a-SiO2 with an OH site density of 4.1 sites/nm², reaction [C4H10O3P]* + Ru(dmbd)(CO)3 → [C4H10O3P]Ru(dmbd)(CO)2* + CO (Ru(dmbd)(CO)3 = tricarbonyl(2,3-dimethylbutadiene)ruthenium) at a full inhibitor layer of butylphosphonic acid (bound by BuPO3H2 + OH* → PC4H10O3* + H2O; 3.4 per nm²), 1.45 nm² cell, gas at 10 Pa by transition-state theory on optB88-vdW//r2SCAN+rVV10 (remark: not checked against measurements; one patch of a glass that a learned potential made; the slab has a lower form; with estimated vibrations) => Arrhenius activation energy of desorption of the gaseous product (250 °C) 0.28 eV, log10 of the rate constant of desorption of the gaseous product in s⁻¹ (250 °C) 10.5